Task: estimate the DFT (r2SCAN) result for a Si substitutional on Hf paired with a Cu interstitial in monoclinic HfO2 in P2_1/c, no. 14 (remark: some electrons of Si_Hf(-2) may be the host's own).
Answer: complex binding energy (energy released on pairing) for (Si_Hf-Cu_i)⁻¹ formed from Si_Hf⁻² + Cu_i⁺¹ 2.21 eV

Q: What does r2SCAN with HSE06 band edges give for P vacancy in Be2GeSiP4 in I-4?
A: The (+1/0) donor level above the valence band is 0.84 eV, the (+1/0) donor level below the conduction band is 0.73 eV, the (0/-1) acceptor level above the valence band is 1.45 eV and the (0/-1) acceptor level below the conduction band is 0.13 eV.

Q: What does DFT (r2SCAN) give for the (010) surface of Mg14CdZnO16 in Pmmm, no. 47 (terminated by Mg3CdO4 over Mg4O4, from the bulk band edges)?
A: The electron affinity (EA) is 0.53 eV.

Q: What does DFT (r2SCAN) give for the (101) surface of Mg4NiPt3 in I4/mmm, no. 139 (terminated by Ni over Mg)?
A: The E_vac − EF is 4.25 eV.